Computed values

With rev-vdW-DF2, we obtain for Si8H19AlCl2N2 [P21] a theoretical smallest direct gap of 3.282 eV. With B3PW91, we obtain for Hf2SnGeO8 [I-4m2] a theoretical smallest direct gap of 5.329 eV.